First-principles data

| Crystal | Theory | Remark | Result |
|---|---|---|---|
| ScN(100) (Fm-3m) on a ZrCoBi(100) (F-43m) substrate | r2SCAN+rVV10 | - | work of separation (WoS) 1.46 J m-2; shortest interfacial contact distance 1.89 angstrom; interfacial dipole -0.150 eV |
| Fm-3m RbBr(110) on P63mc CdSe(11-20) | r2SCAN+rVV10 | - | work of separation (WoS) 0.269 J m-2; shortest interfacial contact distance 2.73 angstrom; interfacial dipole -1.28 eV |
| LaInO3(001) (Pnma)/Cu2O(110) (Pn-3m) | r2SCAN+rVV10 with HSE06 band edges | - | VBM of the film relative to the substrate -2.20 eV; CBM of the film relative to the substrate 0.201 eV |
| PdTe2 contact to 1L-Bi2Se3 | r2SCAN+rVV10 with HSE06 band edges | this method failed a lab check: a barrier's change between two contacts, against spectra | hole injection barrier 1.49 eV |
| TiSi2(010) (Fddd) on an AgYTe2(101) (P-42_1m) substrate | r2SCAN+rVV10 | this method failed a lab check: work of separation | work of separation (WoS) 1.21 J m-2 |
| LaS(100) (Fm-3m) on a Ba3Nb2O8(01-12) (R-3m) substrate | r2SCAN+rVV10 | - | shortest interfacial contact distance 2.48 angstrom; interfacial dipole 0.851 eV |
| Ti5Si4(001) (P4_12_12) on a HfRu(100) (Pm-3m) substrate | r2SCAN+rVV10 | - | work of separation (WoS) 4.83 J m-2; shortest interfacial contact distance 2.30 angstrom; work function difference (film minus the substrate) 0.394 eV |
| W(110) (Im-3m) on a CaCN2(01-12) (R-3m) substrate | r2SCAN+rVV10 | this method failed a lab check: work of separation | work of separation (WoS) 1.17 J m-2 |